[DFT (r2SCAN)] tetragonal Cr4Mn5Al (#123): average net Bader charge per Cr atom = 0.15 e, average net Bader charge per Mn atom = -0.18 e, average net Bader charge per Al atom = 0.29 e
[DFT (r2SCAN)] Y4GeSiC (Cmcm): average net Bader charge per Y atom = 1.69 e, average net Bader charge per Ge atom = -2.23 e, average net Bader charge per Si atom = -2.28 e, average net Bader charge per C atom = -2.24 e
[DFT (r2SCAN)] orthorhombic Ca2Zn4Al3 (#64): average net Bader charge per Ca atom = 1.32 e, average net Bader charge per Zn atom = -0.90 e, average net Bader charge per Al atom = 0.32 e
[DFT (r2SCAN)] Co2N (Cmmm): average net Bader charge per Co atom = 0.64 e, average net Bader charge per N atom = -1.28 e
[DFT (r2SCAN)] tetragonal ScIrGa5 (#123): average net Bader charge per Sc atom = 1.45 e, average net Bader charge per Ir atom = -1.47 e, average net Bader charge per Ga atom = 0.00 e
[DFT (r2SCAN)] cubic Y6Mg23Si (#225): average net Bader charge per Y atom = 1.39 e, average net Bader charge per Mg atom = -0.25 e, average net Bader charge per Si atom = -2.47 e
[DFT (r2SCAN)] orthorhombic Sr2PtAuIn4 (#38): average net Bader charge per Sr atom = 1.37 e, average net Bader charge per Pt atom = -1.50 e, average net Bader charge per Au atom = -1.33 e, average net Bader charge per In atom = 0.02 e
[DFT (r2SCAN)] orthorhombic Mg3WN3 (#63): average net Bader charge per Mg atom = 1.70 e, average net Bader charge per W atom = 1.00 e, average net Bader charge per N atom = -2.04 e
[r2SCAN+rVV10] C11H12N2O4S (P-1): average net Bader charge per C atom = 0.30 e, average net Bader charge per H atom = 0.07 e, average net Bader charge per O atom = -1.28 e, average net Bader charge per N atom = -1.39 e, average net Bader charge per S atom = 3.79 e
[DFT (r2SCAN)] monoclinic TlNdP4O12 (#14): average net Bader charge per Tl atom = 0.86 e, average net Bader charge per Nd atom = 2.41 e, average net Bader charge per P atom = 3.87 e, average net Bader charge per O atom = -1.56 e
[DFT (r2SCAN)] YZn3Si (I4mm): average net Bader charge per Y atom = 1.67 e, average net Bader charge per Zn atom = -0.23 e, average net Bader charge per Si atom = -0.97 e
[DFT (r2SCAN)] β-Zn3As2O6: average net Bader charge per Zn atom = 1.35 e, average net Bader charge per As atom = 1.78 e, average net Bader charge per O atom = -1.27 e
[r2SCAN+rVV10] triclinic Rb2VTe2S (#2): average net Bader charge per Rb atom = 0.80 e, average net Bader charge per V atom = 1.31 e, average net Bader charge per Te atom = -0.94 e, average net Bader charge per S atom = -1.03 e
[DFT (r2SCAN)] tetragonal Ag12Au3In (#123): average net Bader charge per Ag atom = 0.05 e, average net Bader charge per Au atom = -0.37 e, average net Bader charge per In atom = 0.46 e
[DFT (r2SCAN)] orthorhombic Yb2Tl (#62): average net Bader charge per Yb atom = 1.11 e, average net Bader charge per Tl atom = -2.22 e
[DFT (r2SCAN)] cubic CaLaMgIn (#216): average net Bader charge per Ca atom = 1.29 e, average net Bader charge per La atom = 0.97 e, average net Bader charge per Mg atom = -0.32 e, average net Bader charge per In atom = -1.94 e
[DFT (r2SCAN)] Co5MnSe8 (F-43m): average net Bader charge per Co atom = 0.64 e, average net Bader charge per Mn atom = 1.06 e, average net Bader charge per Se atom = -0.53 e
[DFT (r2SCAN)] tetragonal CaPt2Ga2 (#129): average net Bader charge per Ca atom = 1.46 e, average net Bader charge per Pt atom = -1.23 e, average net Bader charge per Ga atom = 0.50 e
[DFT (r2SCAN)] Pd4Au3In4 (Immm): average net Bader charge per Pd atom = -0.33 e, average net Bader charge per Au atom = -0.58 e, average net Bader charge per In atom = 0.77 e
[DFT (r2SCAN)] tetragonal Ca2Rh5GaGe2 (#127): average net Bader charge per Ca atom = 1.35 e, average net Bader charge per Rh atom = -0.67 e, average net Bader charge per Ga atom = 0.37 e, average net Bader charge per Ge atom = 0.15 e
[DFT (r2SCAN)] orthorhombic NpCu5Al7 (#44): average net Bader charge per Np atom = 1.04 e, average net Bader charge per Cu atom = -1.16 e, average net Bader charge per Al atom = 0.68 e
[r2SCAN+rVV10] monoclinic PdNpBr6 (#12): average net Bader charge per Pd atom = 0.51 e, average net Bader charge per Np atom = 2.10 e, average net Bader charge per Br atom = -0.44 e
[r2SCAN+rVV10] BaAuSbSe3 (P21/m): average net Bader charge per Ba atom = 1.43 e, average net Bader charge per Au atom = -0.08 e, average net Bader charge per Sb atom = 1.10 e, average net Bader charge per Se atom = -0.82 e
[DFT (r2SCAN)] tetragonal Ag2RhIn (#123): average net Bader charge per Ag atom = -0.09 e, average net Bader charge per Rh atom = -0.45 e, average net Bader charge per In atom = 0.63 e
[r2SCAN+U] Li4MnAlO6 (C2): average net Bader charge per Li atom = 0.90 e, average net Bader charge per Mn atom = 2.00 e, average net Bader charge per Al atom = 2.58 e, average net Bader charge per O atom = -1.36 e
[DFT (r2SCAN)] tetragonal ScHfRu2 (#123): average net Bader charge per Sc atom = 1.52 e, average net Bader charge per Hf atom = 1.49 e, average net Bader charge per Ru atom = -1.51 e
[r2SCAN+rVV10] triclinic Rb3H2I3 (#2): average net Bader charge per Rb atom = 0.83 e, average net Bader charge per H atom = -0.02 e, average net Bader charge per I atom = -0.81 e
[DFT (r2SCAN)] TmCuSn (P63/mmc): average net Bader charge per Tm atom = 1.58 e, average net Bader charge per Cu atom = -0.55 e, average net Bader charge per Sn atom = -1.03 e
[DFT (r2SCAN)] NbRhSn (F-43m): average net Bader charge per Nb atom = 1.30 e, average net Bader charge per Rh atom = -1.41 e, average net Bader charge per Sn atom = 0.11 e
[r2SCAN+rVV10] orthorhombic BaPb4S5 (#71): average net Bader charge per Ba atom = 1.45 e, average net Bader charge per Pb atom = 1.05 e, average net Bader charge per S atom = -1.13 e
[r2SCAN+rVV10] rhombohedral Cs3Bi3PaSe8 (#166): average net Bader charge per Cs atom = 0.79 e, average net Bader charge per Bi atom = 1.20 e, average net Bader charge per Pa atom = 2.09 e, average net Bader charge per Se atom = -1.01 e
[DFT (r2SCAN)] tetragonal Y4Mg3Cu (#123): average net Bader charge per Y atom = 1.11 e, average net Bader charge per Mg atom = -0.84 e, average net Bader charge per Cu atom = -1.91 e